First-principles data

[r²SCAN+rVV10] adsorbed BH₃ on bare Ru(0001), molecular adsorption, coverage 0.99 nm⁻²: closest bonding distance of adsorbate B to surface Ru = 2.13 angstrom, closest bonding distance of adsorbate H to surface Ru = 1.83 angstrom, maximum change in B–H bond length upon adsorption = 0.129 angstrom